DFT results

According to DFT-LDA, a (11-20) slab of rhombohedral elemental bismuth (slab thickness = 13.7 Å) has a density of states within about 0.2 eV of the Fermi level of 0.311 states/eV per atom.
At the DFT-LDA level, a nanosheet of 1T-titanium(IV) selenide (4-layer stack) shows a density of states within about 0.2 eV of the Fermi level of 0.308 states/eV per atom.